Calculated properties

transition-state theory on optB88-vdW//r²SCAN+rVV10 (no better than guessing on published processes) run on bare W(110) versus amorphous SiO2 with 4.1 OH per nm², initial uptake of dichlorobis(cyclopentadienyl)hafnium after the inhibitor aniline (100 Pa; a layer with a one-molecule gap in each cell wherever it stays), precursor at 10 Pa (remark: r2SCAN+rVV10 missed its lab check on sticking probabilities; first steps on ideal surfaces, not a film's selectivity; one patch of a glass that a learned potential made; the limits are for a further step that takes 1 s or no time; the reference surface relaxed to a lower form; the slab has a lower form; this approach missed its lab check on selectivity; uptake on SiO2 may be too low; uptake on W(110) may be too high) finished: lower bound on the uptake rate on W(110) relative to that on SiO2 at 150 °C, as log10 = -0.1, lower bound on the uptake rate on W(110) relative to that on SiO2 at 250 °C, as log10 = -1.0, lower bound on the uptake rate on W(110) relative to that on SiO2 at 350 °C, as log10 = -2.7, upper estimate of log10 of the uptake rate on W(110) relative to SiO2 at 150 °C = 1.0, upper estimate of log10 of the uptake rate on W(110) relative to SiO2 at 250 °C = 2.2, upper estimate of log10 of the uptake rate on W(110) relative to SiO2 at 350 °C = 3.0